{"formula": "TaAs (tantalum arsenide)", "sg": "I4₁md", "xc": "r2SCAN+SOC", "shear modulus (Hill average) [GPa]": 101.8, "Young's modulus (Hill average) [GPa]": 258.2, "elastic constant C11 [GPa]": 310.7, "elastic constant C12 [GPa]": 155.7, "elastic constant C13 [GPa]": 124.9, "elastic constant C33 [GPa]": 258.3}
{"formula": "In₂Ga₃P₅", "sg": "R3m", "xc": "MACE-MPA-0 (machine-learned potential)", "shear modulus (Hill average) [GPa]": 35.26, "Young's modulus (Hill average) [GPa]": 91.01, "elastic constant C11 [GPa]": 122.8, "elastic constant C12 [GPa]": 47.67, "elastic constant C13 [GPa]": 43.53, "elastic constant C33 [GPa]": 137.3}
{"formula": "PtAs2", "sg": "C2/c", "xc": "PET-OMat-S (machine-learned potential)", "shear modulus (Hill average) [GPa]": 41.08, "Young's modulus (Hill average) [GPa]": 106.1, "Poisson's ratio (Hill average)": 0.291, "longitudinal speed of sound in a polycrystal [km/s]": 3.885, "transverse speed of sound in a polycrystal [km/s]": 2.107, "elastic Debye temperature [K]": 255.2, "lab value": "PtAs2 (Pa-3): Debye temperature 325 K (approximate)"}
{"formula": "Ga₄PN₃", "sg": "P4̄3m", "xc": "GFN1-xTB (tight binding)", "shear modulus (Hill average) [GPa]": 45.02, "Young's modulus (Hill average) [GPa]": 114.8, "elastic constant C11 [GPa]": 127.7, "elastic constant C12 [GPa]": 63.59, "elastic constant C44 [GPa]": 56.50}
{"formula": "Ca₂CdZnO₄", "sg": "P4/mmm", "xc": "SevenNet-l3i5 (machine-learned potential)", "shear modulus (Hill average) [GPa]": 61.72, "Young's modulus (Hill average) [GPa]": 158.7, "elastic constant C11 [GPa]": 201.4, "elastic constant C12 [GPa]": 86.28, "elastic constant C13 [GPa]": 80.25, "elastic constant C33 [GPa]": 213.0}
{"formula": "Zr₃Al", "sg": "Pm3̄n", "case": "lattice parameters set to Nb₃Al values", "xc": "GGA-PBEsol", "shear modulus (Hill average) [GPa]": 75.35, "Young's modulus (Hill average) [GPa]": 200.6, "elastic constant C11 [GPa]": 340.0, "elastic constant C12 [GPa]": 127.0, "elastic constant C44 [GPa]": 59.60, "Poisson's ratio (Hill average)": 0.331, "lab value": "unstrained Zr3Al (L1_2, Pm-3m): Young's modulus 135 GPa"}
{"formula": "BaMgOSe", "sg": "Pm", "xc": "SevenNet-l3i5 (machine-learned potential)", "shear modulus (Hill average) [GPa]": 10.29, "Young's modulus (Hill average) [GPa]": 28.24}
{"formula": "Sn₃Si", "sg": "P4̄m2", "xc": "PET-OMAD-S (machine-learned potential)", "shear modulus (Hill average) [GPa]": 20.30, "Young's modulus (Hill average) [GPa]": 53.25, "elastic constant C11 [GPa]": 80.25, "elastic constant C12 [GPa]": 24.40, "elastic constant C13 [GPa]": 37.18, "elastic constant C33 [GPa]": 66.58}